compound & symmetry & case & functional & remark & IP [eV] & measured \\
\hline
rhombohedral germanium telluride(11-20) surface & - & 8.3 Å thin film & BLYP & - & 4.34 & - \\
Bi3SbTe6 & Cm & isolated sheet, thickness of 2 layers & PBE+D3(BJ) & doubtful & 4.92 & - \\
PtSSe & P21/m & sheet, 3 layers & PBE+D3(BJ) & - & 4.98 & - \\
AgP2BiSe6 & R-3 & isolated sheet, thickness of 2 layers & r2SCAN+D3(BJ) & - & 5.73 & - \\
MnSb2F12 & - & Sn substitutional on Sb in a sheet, dopant: Sn, 25% & PBEsol & doubtful & 8.65 & - \\
potassium yttrium tetrafluoride(11-20) surface & R-3m & 7.9 Å thin film & HSE06@PBE & - & 9.42 & - \\
HfSnO4(100) surface & Cmmm & 6.8 Å thin film & LDA & - & 8.01 & - \\
Sc3Y2N5(010) surface & Immm & 7.0 Å thin film & PBEsol & - & 3.32 & - \\
TlAgSe(010) surface & Pnma & 9.4 Å thin film & HSE06@PBE & - & 5.38 & - \\
GaAlNP & P3m1 & (11-20) surface, 7.0 Å film & HSE06 & - & 5.70 & - \\
alpha-molybdenum trioxide & - & isolated sheet, thickness of 2 layers & vdW-DF2 & - & 8.66 & MoO3 (Pnma): ionisation energy 9.5 eV \\
MoSeTe & P63mc & isolated sheet, thickness of 3 layers & rev-vdW-DF2 & doubtful & 5.73 & - \\
WAg4O4(110) surface & I4/mmm & 9.9 Å thin film & HSE06@PBE & - & 5.10 & - \\
K2Sn2AsSb & P3m1 & (11-20) surface, 6.5 Å film & PBE0@PBE & - & 3.88 & - \\
SbPO4 & P21/m & sheet, 2 layers & PBE+D3(BJ) & - & 6.46 & - \\
AlN & - & sheet & SCAN & - & 5.57 & - \\